Simulation summary

At the r²SCAN level, LuNbO4 [P2/c] shows an elastic modulus c<sub>44</sub> of 56.9 GPa, an elastic modulus c<sub>55</sub> of 56.7 GPa, an elastic modulus c<sub>66</sub> of 64.8 GPa, an elastic modulus c<sub>15</sub> of 21.5 GPa, an elastic modulus c<sub>25</sub> of 11.4 GPa and an elastic modulus c<sub>35</sub> of 1.0 GPa.